formula, symmetry, case, functional, nearest-neighbor distance of Sn at the dislocation core [Å], Löwdin atomic charge of Sn at the dislocation core [e], lowest-energy site to core center distance [Å], ΔV/V (Voronoi) of its most favorable site in the clean core [%]
cubic Nb, "Im-3m, cubic", "Sn_Nb at the 1/2⟨111⟩ edge dislocation, 1/2⟨111⟩(110) slip system, dislocation line along ⟨112⟩, one defect every 8.0 Å along the dislocation", DFT-PBEsol, 2.85, -0.41, 1.9, 12.2
hexagonal Zr, "P6₃/mmc, hexagonal", "Sn_Zr at the prismatic ⟨a⟩ edge dislocation, b = 1/3⟨11-20⟩, line direction [0001], slip plane (1-100), one defect per 10.2 Å of dislocation line", DFT-PBEsol, 2.88, -0.42, 1.7, -4.2